Computed values

yttrium bromide, V_Y^{0} center in a sheet, 32-atom supercell; DFT (LDA); net spin moment of the cell 3 μB; largest spin moment on one atom 0.490 μB
Al1 Ga2 In3 N6 [R3], Cd_Ga center (site 1 of 2), substituted fraction x = 1/4; SCAN+rVV10 (remark: doubtful: the moment doesn't fit the electron count, so bands are partly filled on this k-mesh); net spin moment of the cell 0.749 μB; largest spin moment on one atom 0.107 μB